First-principles data

compound, symmetry, system, functional, computed band gap [eV]
calcium rhodium oxide (Ca2RhO4), "Cmce, #64", -, PBEsol, 0.00
CSi7, "Pmm2, #25", at 2 GPa, GFN1-xTB (tight binding), 0.00
SnSi5C6, "P3m1, #156", +2.4% uniaxial strain along [0001], PBE0@PBE, 2.20
Al4N3P, "Pm, #6", -, PBE, 0.52